DFT results

* rhodium silicide [No. 62], iodine hopping between interstitial positions, resting state: I_Si + kicked-out Si: r²SCAN (remark: not checked against measurements; the lowest interstitial has a host atom off its site, which may take a high barrier to reach; the small cell strains the interstitial, raising its energy; the small cell strains the saddle, raising its energy; a lower path may have been missed) migration barrier for diffusion within the (100) plane (without zero-point energy) 3.02 eV, migration barrier for diffusion within the (100) plane (with zero-point energy) 3.01 eV